First-principles data

GaNi$_{2}$Te$_{3}$ [No. 164] by r2SCAN+rVV10 => principal EFG component V$_{zz}$ at the Ga site 1.92 ×10²¹ V/m², quadrupole asymmetry parameter for gallium 0.00, magnitude of C$_{Q}$(Ga) 7.92 MHz, highest NQR transition frequency for Ga 3.96 MHz, principal EFG component V$_{zz}$ at the Te site -6.31 ×10²¹ V/m², quadrupole asymmetry parameter for tellurium 0.34
AgLa$_{4}$SSe$_{2}$ [No. 10] by r2SCAN+rVV10 => V/N 28.0 Å^3/atom
CN$_{2}$O$_{2}$Ti$_{5}$ [No. 166] by HSE => calculated VBM–CBM gap 0.00 eV
InTeCl (indium telluride chloride) [No. 14] by r2SCAN+rVV10 => mean atoms-in-molecules (AIM) basin volume for In 20.3 Å³, mean atoms-in-molecules (AIM) basin volume for Te 40.9 Å³, mean atoms-in-molecules (AIM) basin volume for Cl 31.5 Å³
CaCuF$_{6}$ [No. 166] by r²SCAN => net spin moment 0.12 Bohr magnetons per atom
NiPZn [No. 216] by r²SCAN => reflectance at a wavelength of 450 nm 38 %, reflectance at a wavelength of 550 nm 37 %, reflectance at a wavelength of 633 nm 26 %, reflectance at a wavelength of 650 nm 21 %
BaCa$_{3}$Rh [No. 44] by r²SCAN => color coordinate L* 75, CIELAB red-green coordinate a* 2, b* 3, C* value in CIELAB color space 3
Ni8Ge2Si [C2/m] by r²SCAN => Im ε$_{inter}$ at ħω = 0.5 eV 74, Im ε$_{inter}$ at ħω = 0.75 eV 47, Im ε$_{inter}$ at ħω = 1 eV 39, Im ε$_{inter}$ at ħω = 1.25 eV 28, Im ε$_{inter}$ at ħω = 1.5 eV 22, Im ε$_{inter}$ at ħω = 2 eV 15
AgPd$_{3}$Zr$_{8}$ [No. 123] by r²SCAN => calculated VBM–CBM gap 0.00 eV
GeHfY [No. 139] by r²SCAN => volume-normalized absorption cross section of a small nanosphere in water (400–700 nm) 16 μm²/μm³, volume-normalized absorption cross section of a small nanosphere in water (700–1350 nm) 6.8 μm²/μm³
C$_{10}$H$_{10}$N$_{4}$O [No. 9] by r2SCAN+rVV10 shifted to the HSE06 gap => long-wavelength refractive index 1.78, high-frequency relative permittivity 3.17, index of refraction at 589 nm 1.84, optical anisotropy Δn in the long-wavelength limit 0.105, Δn(589 nm) 0.131, Abbe number V$_{d}$ 17
Bi$_{2}$LaNi [No. 129] by r2SCAN+rVV10 => formation enthalpy -0.64 eV per atom